Simulation summary

MS-PBEl run on ScAlN2 in C2/m, C substituting for N (site 1 of 4), 1 in 16 finished: substitution energy E_sub = 3.89 eV
DFT (PBEsol) run on Ti3Mn8Al intermetallic in P3m1, vanadium substituting for Ti (next to 3 Al, 12 Mn and 1 Ti), 1 in 9 finished: substitution energy E_sub = 0.59 eV